Simulation summary

PbNpBO6 (C2, #5) by r²SCAN -> density-of-states mass of conduction electrons 31 m_e, effective density of states for electrons at T = 300 K 4.2e+21 per cm³, ΔE to next CB 0.19 eV, hole effective mass m_p* 1.0 m_e, valence-band density-of-states effective mass 1.5 m_e, N_V (300 K) 4.5e+19 per cm³
Cs2GaTiCl6 (Immm) by r2SCAN+U+rVV10 -> density-of-states mass of conduction electrons 15 m_e, effective density of states for electrons at T = 300 K 1.4e+21 per cm³, energy distance to the next-lowest conduction band with the same spin orientation 0.03 eV, hole effective mass m_p* 23 m_e, valence-band density-of-states effective mass 11 m_e, N_V (300 K) 8.7e+20 per cm³
Li2CuCl4 (C2/m) by r²SCAN -> density-of-states mass of conduction electrons 14 m_e, effective density of states for electrons at T = 300 K 1.4e+21 per cm³, energy distance to the next-lowest conduction band with the same spin orientation 4.16 eV, hole effective mass m_p* 3.7 m_e, valence-band density-of-states effective mass 4.9 m_e, N_V (300 K) 2.7e+20 per cm³
GdCrS3 (Pnma, #62) by r²SCAN -> density-of-states mass of conduction electrons 0.56 m_e, effective density of states for electrons at T = 300 K 1.1e+19 per cm³, energy distance to the next-lowest conduction band with the same spin orientation 0.38 eV, hole effective mass m_p* 0.58 m_e, valence-band density-of-states effective mass 0.68 m_e, N_V (300 K) 1.4e+19 per cm³